| crystal | symmetry | theory | result |
|---|---|---|---|
| trigonal SrPtTeO6 | #149 | HSE | electronic permittivity 3.81; refractive index 1.95; birefringence 0.352; reflectance below the gap 0.104; electronic polarisability 14.8 Å³ per formula unit |
| monoclinic trisodium hexahydroaluminate | #14 | r²SCAN | electronic permittivity 3.08; ionic permittivity 6.03; refractive index 1.75; birefringence 0.004; reflectance below the gap 0.075; electronic polarisability 10.9 Å³ per formula unit |